Calculated properties

ordered AlP0.75As0.25 (R3m, rhombohedral), -1.5% biaxial strain in (0001), no Poisson relaxation; PBEsol; strain energy: 6.378 meV atom⁻¹; average in-plane stress (σxx + σyy)/2 (tensile > 0): -3.260 GPa
AlN (aluminum nitride) (P42/mnm, tetragonal), +1.5% [110] uniaxial strain; PBEsol+D3(BJ); strain energy: 2.206 meV atom⁻¹; stress along the uniaxial loading direction (positive for tension): 4.361 GPa
α-Ti (P63/mmc), +1% uniaxial strain along [11-20], other dimensions held; GFN1-xTB (tight binding); strain energy: 2.288 meV atom⁻¹; stress along the uniaxial loading direction (positive for tension): 2.352 GPa
Y6MoO12 (R-3, rhombohedral), -3% [11-20] uniaxial strain; PBEsol; strain energy: 6.591 meV atom⁻¹; stress along the uniaxial loading direction (positive for tension): -5.347 GPa
ordered MgSn0.5Si0.5N2 (I-42m, tetragonal), -4.5% [100] uniaxial strain; PBEsol; strain energy: 6.923 meV atom⁻¹; stress along the uniaxial loading direction (positive for tension): -3.696 GPa
GaAl5PAs5 (P3m1), +1.2% biaxial strain in the (0001) plane; GFN1-xTB (tight binding); strain energy: 2.727 meV atom⁻¹; average in-plane stress (σxx + σyy)/2 (tensile > 0): 1.624 GPa
Ba5P4 (Cmce, orthorhombic), +3% biaxial strain in (001), no Poisson relaxation; r2SCAN; strain energy: 15.96 meV atom⁻¹; average in-plane stress (σxx + σyy)/2 (tensile > 0): 2.434 GPa
GaAl2As2Sb (Imm2, orthorhombic), +3.6% biaxial strain in (010), no Poisson relaxation; r2SCAN; strain energy: 30.70 meV atom⁻¹; average in-plane stress (σxx + σyy)/2 (tensile > 0): 5.123 GPa
ordered Hf0.5Zr0.5S1.5Te0.5 (Cm, monoclinic), biaxial ε∥ = -1.5%, (100) plane; HSE06+D3(BJ); strain energy: 5.192 meV atom⁻¹; average in-plane stress (σxx + σyy)/2 (tensile > 0): -2.349 GPa
wurtzite zinc sulphide (P63mc, hexagonal), sheared by +1.5% between the [0001] and [1-100] axes; PBEsol; strain energy: 0.388 meV atom⁻¹; τ_shear: 0.429 GPa
Ruddlesden-Popper Ba2SnO4 (I4/mmm), +4.5% shear strain between [001] and [100]; rigid-ion Morse (force field); strain energy: 3.151 meV atom⁻¹; τ_shear: 1.372 GPa
monoclinic digallium triselenide, biaxial ε∥ = +1.5%, (010) plane; LDA; strain energy: 2.822 meV atom⁻¹; average in-plane stress (σxx + σyy)/2 (tensile > 0): 1.341 GPa